Calculated properties

Calculations on a neutral Se interstitial in 2H-MoSe2 (in the selenium-rich limit, using a cell of 24 atoms) with MACE-MPA-0 (machine-learned potential) (remark: doubtful: it includes the strain energy of another functional's geometry) yield an energy of formation of 3.8 eV.
With PBEsol, we obtain for a neutral Co vacancy defect in CoSb3 (Im-3) (in the antimony-rich limit, using a cell of 32 atoms) (remark: doubtful: it includes the strain energy of another functional's geometry) an energy of formation of 1.6 eV.
With PBEsol, we obtain for a neutral Sn vacancy defect in KSnP (P63mc) (24-atom supercell, elemental reference states) (remark: doubtful) an energy of formation of 2.7 eV.
Calculations on a neutral Nb antisite on the In site in ScNbInC (P63mc) (32-atom supercell, elemental reference states) with MACE-MPA-0 (machine-learned potential) yield an energy of formation of 1.2 eV.
Calculations on a neutral Nb vacancy (site 1 of 4) in TaNb5C6 (P-6) (36-atom cell, from the pure elements) with r²SCAN+rVV10 (remark: doubtful: it includes the strain energy of another functional's geometry) yield an energy of formation of 3.0 eV.
With PBE+D3(BJ), we obtain for a neutral H interstitial in ordered In0.75Ga0.25Se (P3m1) (32-atom supercell, elemental reference states) (remark: doubtful) an energy of formation of 1.4 eV.
Calculations on a neutral N vacancy (site 6 of 6) in In5GaN6 (P3m1) (36-atom cell, from the pure elements) with MACE-MPA-0 (machine-learned potential) yield an energy of formation of 1.5 eV.
Calculations on a neutral Li interstitial in Mg2CdZnTe4 (P3m1) (32-atom supercell, elemental reference states) with PBEsol (remark: doubtful: it includes the strain energy of another functional's geometry) yield an energy of formation of -0.1 eV.
Calculations on a neutral La interstitial in LaYNb2O8 (C2) (24-atom supercell, elemental reference states) with PBE (remark: doubtful: it includes the strain energy of another functional's geometry) yield an energy of formation of 5.0 eV.
With LDA, we obtain for a neutral As antisite on the P site (site 1 of 3) in a sheet of ordered SiAs0.5P0.5 (36-atom supercell, elemental reference states) (remark: doubtful: it includes the strain energy of another functional's geometry) an energy of formation of 0.2 eV.
Calculations on a neutral In antisite on the Ga site in CuAu-type In0.5Ga0.5As (32-atom supercell, elemental reference states) with LDA (remark: doubtful: it includes the strain energy of another functional's geometry) yield an energy of formation of -0.1 eV.
With r²SCAN+D3(BJ), we obtain for a neutral S antisite on the Se site (site 2 of 3) in PtSeS (P3m1) (36-atom supercell, elemental reference states) an energy of formation of -0.1 eV.
With r²SCAN, we obtain for a neutral Al interstitial in Ga2AlNAs2 (Pm) (24-atom cell, from the pure elements) an energy of formation of 2.0 eV.
Calculations on a neutral Ga vacancy defect in GaAl5As6 (P3m1) (48-atom supercell, elemental reference states) with PBEsol (remark: doubtful: it includes the strain energy of another functional's geometry) yield an energy of formation of 3.6 eV.
Calculations on a neutral O interstitial in Ti3Se2O4 (C2) (27-atom supercell, elemental reference states) with r²SCAN (remark: doubtful: it includes the strain energy of another functional's geometry) yield an energy of formation of -2.5 eV.
Calculations on a neutral Te vacancy defect in AgSbTe2 (R-3m) (28-atom supercell, elemental reference states) with r²SCAN yield an energy of formation of 1.7 eV.